r2SCAN+D3(BJ) run on CuC2N2Te2 (P-1) finished: theoretical density = 4.285 g/cm³, ⟨dNN⟩ = 1.502 angstrom, unit-cell edge length a = 3.412 angstrom, length of lattice vector b = 5.971 angstrom, c-axis lattice parameter = 7.359 angstrom, average distance from the Te site to the atoms in its nearest-neighbour shell = 2.015 angstrom
MACE-MPA-0 (machine-learned potential) run on EuRhGa (P4/nmm, no. 129) finished: enthalpy of formation = -0.72 eV/atom
DFT-PBEsol run on MgLiAgTiSe4 (I-4, no. 82) finished: static k value = 10.7
DFT-PBEsol run on CuCoP (P4/nmm, no. 129) finished: atomic volume = 11.5 Å³/atom